Computed values

Experimentally, unstrained AlAs (F-43m) has a band gap of 2.16 eV (298 K).
Task: estimate the HSE06 result for wurtzite AlAs (cell parameters taken from GaAs).
Answer: theoretical band-gap energy 2.42 eV

Task: estimate the r²SCAN result for In2Ga3AlP6 [No. 8] (9 GPa).
Answer: V/N 18.4 Å³ per atom